DFT results

Formula & Space group & System & Functional & Result \\
\hline
Pt2SnSiSe2 & P2_1, no. 4 & - & r2SCAN+rVV10 & magnetic moment 0.00 μB/atom \\
CdSn2TeO8 & C2/m & - & r²SCAN & magnetic moment 0.00 μB/atom \\
Sc2SeS2 & R-3m & - & HSE06+D3 & calculated minimum direct energy gap 3.24 eV; crystal density 3.64 g/cm^3; energy above the convex hull of competing phases 82 meV atom⁻¹ \\
PbSi2O6 & C2/c, no. 15 & - & r2SCAN+rVV10 & bulk modulus 88 GPa \\
GeB4O8 & C2, no. 5 & - & r²SCAN & electronic part of the relative permittivity at the r²SCAN level 2.77 \\
Li3GaH & Pm-3m & (210) surface & r²SCAN & γ_surf 0.52 J/m^2 \\
Li2In4AlAs3Se4 & C2, no. 5 & (010) slab & r2SCAN+rVV10 & γ_surf 0.49 J/m^2 \\
CsFeAlH6 & P312, no. 149 & (0001) slab, spin-unpolarized & r2SCAN+rVV10 & γ_surf 0.50 J/m^2 \\
BaSr2CaSnSeS4 & Cmc2_1, no. 36 & - & r2SCAN+rVV10 & crystal density 4.07 g/cm^3; energy above the convex hull of competing phases 81 meV atom⁻¹; cohesive energy of the solid 4.69 eV per atom \\
Sr2AuBi & Fm-3m & - & a learned potential, at 300 K with vibrations, on a structure that the potential relaxed and DFT didn't & volume at 300 K from a machine-learned potential including vibrational effects 31.15 A^3/atom \\
Mn4Co8ZnGaSn2 & P4/mmm, no. 123 & - & r²SCAN & ΔH_f -0.10 eV per atom \\
Ge2As3P & Pmm2, no. 25 & temperature: 900, bands: hse06, carriers: holes, doping: 19 & AMSET without the carriers' screening of phonons (r2SCAN's bands fitted to HSE06's, with spin-orbit coupling) & Seebeck coefficient calculated with AMSET at 900 K and a hole concentration of 10¹⁹ cm⁻³ 494 uV/K; maximum p-type power factor at 900 K from AMSET 38.4 μW/(cm K²); (S²σ)_max for hole doping along the highest-PF axis (AMSET, T = 900 K) 62.6 μW/(cm K²); p-type power factor anisotropy at 900 K (AMSET, best-axis peak over worst-axis value at the same doping) 3.6; figure of merit zT at 900 K and optimal hole doping, using an assumed value of κ_l 1.95 \\